Calculated properties

Calculations on an In atom (with a share of the trapped electrons; neighbours O at 2.07, 2.17 and 2.43 Å; nearest metal Zn at 2.87 Å; 2.94 Å from the defect) at an O vacancy holding one H (charge -1; as H on metal; the missing O was bonded to 1 In, 1 Ga and 2 Zn; nearest metals Ga at 1.9 Å, Zn at 2.4 Å, Zn at 2.5 Å, In at 2.9 Å and Ga at 3.4 Å) in a-InGaZnO4 model prepared by cooling at 270 K/ps with r2SCAN meta-GGA (remark: a learned potential made the glass; it may ionize in a larger cell; metals trap two of the electrons, and in HSE06 such forms are almost never as stable as charge +1) yield a change in s-orbital occupation in the atomic sphere relative to the same atom in the defect-free structure of 0.26.